DFT results

| compound | symmetry | system | functional | ²⁷Al quadrupolar coupling constant [MHz] | Voronoi atomic spin population ρ [electrons] |
|---|---|---|---|---|---|
| wurtzite AlN | P63mc | Zr–B complex (ZrAl–BAl), charge 0, spin 1/2, about C1 symmetry, nucleus: Al with 4 N at 1.87 to 1.94 Å, 2.89 Å from the atom with the most spin | DD-PBE0 on HSE06 geometries | -4.35 | 0.055 |